r²SCAN predicts that Ba2NiP3 (P21/c) has a formation enthalpy of -1.01 eV/atom.
r²SCAN predicts that SrYMg2Ni8 (R3m) has a volume of 14.4 Å3/atom.
r²SCAN gives TaNi2Ru (I4/mmm) an orbital-resolved DOS at EF for Ta 5d (eV⁻¹ per Ta atom) of 0.20, an orbital-resolved DOS at EF for Ni 3d (eV⁻¹ per Ni atom) of 0.36 and an orbital-resolved DOS at EF for Ru 4d (eV⁻¹ per Ru atom) of 0.54.
r²SCAN predicts that YNi4Ga8 (I4/mmm) has a Re εr at 633 nm wavelength of 1.7 and an imaginary part of the relative permittivity at 633 nm of 19.